DFT results

We ran SG4 on tetragonal Hf2 Ni1 Ti1(110) (space group P4/mmm, No. 123) (8.8 Å film) and found that its electron work function is 3.77 eV.
We ran SG4 on cubic Au12 Cu3 Zn1 (space group Im-3m, No. 229) and found that its density of electronic states g(E) within roughly 0.4 eV on either side of the Fermi level is 0.282 states/eV per atom and its E_mix (ref. Au3Cu and Au3Zn, both Pm-3m) is -3.026 meV/atom.
We ran HSE06 on a neutral Pt vacancy (12-fold site) in Pt5CuP (space group P4/mmm) (28-atom cell) and found that its density of electronic states g(E) within roughly 0.4 eV on either side of the Fermi level is 0.463 states/eV per atom.
We ran OFR2 on tetragonal Al1 Mg2 Na1 S4(100) (space group I-42m, No. 121) (15.0 Å film) and found that its theoretical VBM–CBM gap is 2.25 eV.
When Zr substituting for Hf (site 2 of 4) in Hf9TiIn2 (space group P4/mmm) (1 in 18) is calculated with MS-PBEl, the substitutional energy is -0.11 eV.
When tetragonal H4 N2 Sr1(001) (space group I41/amd, No. 141) (13.6 Å film) is calculated with optPBE-vdW, the surface energy is 0.46 J/m^2.
We ran rSCAN on PdPtF8 (space group Imm2) (remark: doubtful: it includes the strain energy of another functional's geometry) and found that its formation energy per atom is -1.39 eV/atom.
We ran r2SCAN on CaLa2Cu4Si4 (space group Immm) and found that its density of electronic states g(E) within roughly 0.4 eV on either side of the Fermi level is 0.412 states/eV per atom.
When the Br_Se defect (6-fold site) in rhombohedral Bi3 Se4 (space group R-3m, No. 166) (1 in 16) is calculated with HISS, the density of electronic states g(E) within roughly 0.4 eV on either side of the Fermi level is 0.351 states/eV per atom.
We ran r2SCAN on the V_Ag⁰ defect in tetragonal Ag1 Al4 Ti5 (space group P4/mmm, No. 123) (40-atom cell) and found that its average outward displacement of the defect's nearest neighbors is -0.003 Å and its largest displacement of a host atom is 0.042 Å.
We ran LDA on orthorhombic Au2 In1 Sb1(100) (space group Pmmn, No. 59) (6.6 Å film) and found that its density of electronic states g(E) within roughly 0.2 eV on either side of the Fermi level is 0.365 states/eV per atom.
We ran MACE-MPA-0 (machine-learned potential) on the Si_N defect in cubic N2 O6 Zn1 (space group Pa-3, No. 205) (1 in 8) and found that its substitutional energy is -4.58 eV.
When tetragonal Mo4 Ta1 W5(110) (space group P4/mmm, No. 123) (6.7 Å film) is calculated with r2SCAN, the ⟨d_NN⟩ is 2.674 Å, the slab thickness between the outermost nuclei is 4.583 Å and the shortest interatomic distance d_min is 2.644 Å.
When tetragonal C1 Si4(101) (space group I41/amd, No. 141) (10.4 Å film) is calculated with r2SCAN, the density of electronic states g(E) within roughly 0.2 eV on either side of the Fermi level is 0.257 states/eV per atom.
When tetragonal Al4 Ir3 Rh1(100) (space group I4/mmm, No. 139) (10.6 Å film) is calculated with HSE12 (remark: doubtful: it includes the strain energy of another functional's geometry), the surface energy is 2.21 J/m^2.
We ran r2SCAN on a neutral Zn vacancy (site 2 of 4) in ScHf3Zn8 (space group P3m1) (36-atom cell) and found that its average outward displacement of the defect's nearest neighbors is -0.042 Å and its largest displacement of a host atom is 0.100 Å.
When tetragonal Ir2 Ta1 Ti1 (space group P4/mmm, No. 123) is calculated with r²SCAN-L (remark: doubtful: it includes the strain energy of another functional's geometry), the formation energy per atom is -0.75 eV/atom.
When the As_In⁰ defect (site 6 of 7) in triclinic As5 Ga1 In7 P3 (space group P1, No. 1) (32-atom cell, from the pure elements) is calculated with optB88-vdW (remark: doubtful: it includes the strain energy of another functional's geometry), the formation energy is 1.63 eV.
We ran r²SCAN+SOC on the V_Ir⁰ defect (site 3 of 4) in tetragonal Ir9 Ta2 Zr1 (space group P4/mmm, No. 123) (24-atom cell, from the pure elements) and found that its formation energy is 3.42 eV.
We ran BEEF-vdW on the V_Ag⁰ defect (site 2 of 3) in orthorhombic Ag5 Al1 (space group Cmmm, No. 65) (36-atom cell, Ag-rich) (remark: doubtful: it includes the strain energy of another functional's geometry) and found that its formation energy is 0.47 eV.
When the Zn_Te⁰ defect (site 3 of 3) in rhombohedral ordered ZnS0.25Te0.75 (space group R3m, No. 160) (32-atom cell, from the pure elements) is calculated with HSE06 (remark: doubtful: it includes the strain energy of another functional's geometry), the formation energy is 3.97 eV.
When a neutral Cu vacancy in CaRhCu4 (space group F-43m) (24-atom cell, from the pure elements) is calculated with r2SCAN, the formation energy is 0.97 eV.
When monoclinic Fe4 Ge5 La4 Si3 (space group Cm, No. 8) is calculated with r2SCAN, the ρ_calc is 6.814 g/cc, the ⟨d_NN⟩ is 2.500 Å, the unit cell dimension a is 8.847 Å, the lattice parameter b is 8.414 Å, the lattice parameter c is 8.372 Å and the conventional unit-cell parameter β is 106.4 deg.
When the Be_Zn defect in LiNbO3-type zinc metatitanate (space group R3c, No. 161) (1 in 8) is calculated with r2SCAN, the substitutional energy is -1.54 eV.